Simulation summary

At the HSE06 level, X2-scandium monosilicate shows a lattice thermal conductivity in its best direction at 300 K by the Boltzmann equation in HSE06 of 3.49 W/(m K).
At the HSE06 level, Y2O4 [C2/m] shows a lattice thermal conductivity in its best direction at 300 K by the Boltzmann equation in HSE06 of 17.86 W/(m K) and a rise in the lattice thermal conductivity in HSE06 at 300 K with one isotope of each element of 0 %.
According to HSE06, K2NiF4-type ZrBa2O4 (temperature: 300) has a lattice thermal conductivity in its best direction at 300 K by the Boltzmann equation in HSE06 of 3.52 W/(m K), a mean lattice thermal conductivity with one isotope of each element at 300 K by the Boltzmann equation in HSE06 of 3.24 W/(m K), a share of the heat-carrying phonons' scattering that is by four-phonon collisions at 300 K by the Boltzmann equation in HSE06 of 21.1 %, a free path beyond which half of the heat is carried at 300 K by the Boltzmann equation in HSE06 of 6.5 nm, a lattice thermal conductivity along a at 300 K by the Boltzmann equation in HSE06 of 3.52 W/(m K) and a lattice thermal conductivity along b at 300 K by the Boltzmann equation in HSE06 of 3.52 W/(m K).
At the HSE06 level, MgZrN2 [R-3m] shows a lattice thermal conductivity in its best direction at 300 K by the Boltzmann equation in HSE06 of 19.39 W/(m K).
At the HSE06 level, GaSiO3 [P-31m] (temperature: 300) shows a lattice thermal conductivity in its best direction at 300 K by the Boltzmann equation in HSE06 of 50.75 W/(m K), a mean lattice thermal conductivity with one isotope of each element at 300 K by the Boltzmann equation in HSE06 of 44.69 W/(m K), a share of the heat-carrying phonons' scattering that is by four-phonon collisions at 300 K by the Boltzmann equation in HSE06 of 2.5 %, a free path beyond which half of the heat is carried at 300 K by the Boltzmann equation in HSE06 of 309.8 nm, a lattice thermal conductivity along a at 300 K by the Boltzmann equation in HSE06 of 50.75 W/(m K) and a lattice thermal conductivity along b at 300 K by the Boltzmann equation in HSE06 of 50.75 W/(m K).
According to HSE06, pyroxene-type GaBiO3 has a lattice thermal conductivity in its best direction at 300 K by the Boltzmann equation in HSE06 of 4.32 W/(m K).
According to HSE06, SnCdCu2Se3S [Cm] has a lattice thermal conductivity in its best direction at 300 K by the Boltzmann equation in HSE06 of 5.43 W/(m K).
At the HSE06 level, VMn2O5 [C2/m] (temperature: 300) (remark: without scattering by spins) shows a lattice thermal conductivity in its best direction at 300 K by the Boltzmann equation in HSE06 of 2.69 W/(m K), a mean lattice thermal conductivity with one isotope of each element at 300 K by the Boltzmann equation in HSE06 of 2.21 W/(m K), a lattice thermal conductivity along a at 300 K by the Boltzmann equation in HSE06 of 2.36 W/(m K), a lattice thermal conductivity along b at 300 K by the Boltzmann equation in HSE06 of 2.53 W/(m K) and a lattice thermal conductivity along c at 300 K by the Boltzmann equation in HSE06 of 1.40 W/(m K).
According to HSE06, GaY3S6 [Cmc2_1] (temperature: 300) has a lattice thermal conductivity in its best direction at 300 K by the Boltzmann equation in HSE06 of 3.84 W/(m K), a mean lattice thermal conductivity with one isotope of each element at 300 K by the Boltzmann equation in HSE06 of 3.28 W/(m K), a share of the heat-carrying phonons' scattering that is by four-phonon collisions at 300 K by the Boltzmann equation in HSE06 of 4.4 %, a free path beyond which half of the heat is carried at 300 K by the Boltzmann equation in HSE06 of 49.3 nm, a lattice thermal conductivity along a at 300 K by the Boltzmann equation in HSE06 of 3.46 W/(m K) and a lattice thermal conductivity along b at 300 K by the Boltzmann equation in HSE06 of 2.50 W/(m K).
At the HSE06 level, olivine-type dicalcium germanate (temperature: 300) shows a lattice thermal conductivity in its best direction at 300 K by the Boltzmann equation in HSE06 of 7.45 W/(m K), a mean lattice thermal conductivity with one isotope of each element at 300 K by the Boltzmann equation in HSE06 of 6.51 W/(m K), a share of the heat-carrying phonons' scattering that is by four-phonon collisions at 300 K by the Boltzmann equation in HSE06 of 3.0 %, a free path beyond which half of the heat is carried at 300 K by the Boltzmann equation in HSE06 of 42.3 nm, a lattice thermal conductivity along a at 300 K by the Boltzmann equation in HSE06 of 4.67 W/(m K) and a lattice thermal conductivity along b at 300 K by the Boltzmann equation in HSE06 of 7.08 W/(m K). Experiment gives Ca2GeO4 (cunyite, Pnma) a thermal conductivity of 0.03 W/(cm K) (298 K, Cr4+-doped laser crystal).
At the HSE06 level, BiErO3 [Pnma] (temperature: 300) shows a lattice thermal conductivity in its best direction at 300 K by the Boltzmann equation in HSE06 of 5.27 W/(m K), a mean lattice thermal conductivity with one isotope of each element at 300 K by the Boltzmann equation in HSE06 of 4.91 W/(m K), a share of the heat-carrying phonons' scattering that is by four-phonon collisions at 300 K by the Boltzmann equation in HSE06 of 9.1 %, a free path beyond which half of the heat is carried at 300 K by the Boltzmann equation in HSE06 of 21.6 nm, a lattice thermal conductivity along a at 300 K by the Boltzmann equation in HSE06 of 4.74 W/(m K) and a lattice thermal conductivity along b at 300 K by the Boltzmann equation in HSE06 of 4.62 W/(m K).
At the HSE06 level, SrGaP [Cmcm] (temperature: 300, grain: 20) (remark: without scattering by electrons; metallic, and in good metals electrons carry most of the heat; the lattice part leaves out scattering by electrons, so may be too high) shows a lattice thermal conductivity in its best direction at 300 K by the Boltzmann equation in HSE06 of 6.70 W/(m K), a mean lattice thermal conductivity with one isotope of each element at 300 K by the Boltzmann equation in HSE06 of 5.88 W/(m K), a lattice thermal conductivity along a at 300 K by the Boltzmann equation in HSE06 of 6.63 W/(m K), a lattice thermal conductivity along b at 300 K by the Boltzmann equation in HSE06 of 4.21 W/(m K) and a lattice thermal conductivity along c at 300 K by the Boltzmann equation in HSE06 of 6.70 W/(m K).
At the HSE06 level, SnHgCuAgS4 [I-4] (temperature: 300) shows a lattice thermal conductivity in its best direction at 300 K by the Boltzmann equation in HSE06 of 1.53 W/(m K), a mean lattice thermal conductivity with one isotope of each element at 300 K by the Boltzmann equation in HSE06 of 1.45 W/(m K), a share of the heat-carrying phonons' scattering that is by four-phonon collisions at 300 K by the Boltzmann equation in HSE06 of 28.2 %, a free path beyond which half of the heat is carried at 300 K by the Boltzmann equation in HSE06 of 55.5 nm, a lattice thermal conductivity along a at 300 K by the Boltzmann equation in HSE06 of 1.53 W/(m K) and a lattice thermal conductivity along b at 300 K by the Boltzmann equation in HSE06 of 1.53 W/(m K).
According to HSE06, FeO [C2/c] (temperature: 300, grain: 1) (remark: without scattering by spins) has a lattice thermal conductivity in its best direction at 300 K by the Boltzmann equation in HSE06 of 9.39 W/(m K), a mean lattice thermal conductivity with one isotope of each element at 300 K by the Boltzmann equation in HSE06 of 8.17 W/(m K), a lattice thermal conductivity along a at 300 K by the Boltzmann equation in HSE06 of 8.07 W/(m K), a lattice thermal conductivity along b at 300 K by the Boltzmann equation in HSE06 of 8.95 W/(m K) and a lattice thermal conductivity along c at 300 K by the Boltzmann equation in HSE06 of 6.39 W/(m K). Experimentally, FeO (wustite, Fm-3m) has a thermal conductivity of 10 W/(m K) (296 K).
According to HSE06, dimagnesium silicide (Mg2Si) [Fm-3m] has a lattice thermal conductivity in its best direction at 300 K by the Boltzmann equation in HSE06 of 11.65 W/(m K).
According to HSE06, Sc4Te5S [C2/m] (temperature: 300) (remark: without scattering by electrons; metallic, and in good metals electrons carry most of the heat; the lattice part leaves out scattering by electrons, so may be too high) has a lattice thermal conductivity in its best direction at 300 K by the Boltzmann equation in HSE06 of 2.05 W/(m K), a mean lattice thermal conductivity with one isotope of each element at 300 K by the Boltzmann equation in HSE06 of 1.48 W/(m K), a lattice thermal conductivity along a at 300 K by the Boltzmann equation in HSE06 of 1.34 W/(m K), a lattice thermal conductivity along b at 300 K by the Boltzmann equation in HSE06 of 2.05 W/(m K) and a lattice thermal conductivity along c at 300 K by the Boltzmann equation in HSE06 of 1.02 W/(m K).